Simulation summary

PBEsol on HSE06 geometries predicts that a substitutional Zr impurity at the Hf site in ferroelectric orthorhombic HfO2 (charge -1, spin 1/2, about C1 symmetry, nucleus: O with 3 Hf at 2.03 to 2.16 Å, 3.54 Å from the atom with the most spin) (remark: the electron may be partly the host's own) has an isotropic ¹⁷O hyperfine constant A_iso of -18.7 MHz, an anisotropic part b of the ¹⁷O hyperfine interaction (A∥ = a_iso + 2b) of -3.38 MHz, an e²qQ/h for ¹⁷O of 1.52 MHz and a Voronoi spin population of the atom of 0.052 electrons.

DFT-PBEsol predicts that the band of the torsion of CH3 bonded to N (mixed with the skeletal bend at Hf bonded to three N and two O; skeletal bend at N bonded to two C and Hf; one mode per cell) at the reacting site after the step O-H* + HfCp(NMe2)3 → O-Hf(NMe2)3* + CpH on α-cristobalite SiO2(101) with 4.9 single silanols per nm² (1.6 nm² cell) (remark: not checked against measurements; the product may have lower forms; less sure, as it couples to atoms that were held; rough, from few k-points) has an IIR per cell (in-plane, x + y) of 46 km/mol.